Computed values

- non-crystalline InGaZnO4, Zn atom (with a share of the trapped electrons; neighbours O at 1.96, 2.00 and 2.18 Å; nearest metal Zn at 2.55 Å; 4.4 Å from the defect) at an O vacancy holding one H (charge -1; as H on metal; the missing O was bonded to 1 In, 2 Ga and 1 Zn; nearest metals Ga at 1.8 Å, Ga at 2.1 Å, In at 2.3 Å, Zn at 2.4 Å and In at 3.7 Å): r2SCAN ΔSCF (remark: not checked against measurements; a learned potential made the glass; metals trap two of the electrons, and in HSE06 such forms are almost never as stable as charge +1; without the cell's charged background, about 0.2 eV higher per unit of positive charge) Zn 2p core-level shift (CLS) from the mean Zn binding energy in the pristine film -0.02 eV